According to DFT (r2SCAN), the Co-N pair (Co on Cu's site and interstitial N) in Cu (Fm-3m) (108-site supercell, 1.79 Å apart, sharing 4 host neighbours, N beside 5 Cu) has a d_min(N-Cu) of 1.93 angstrom.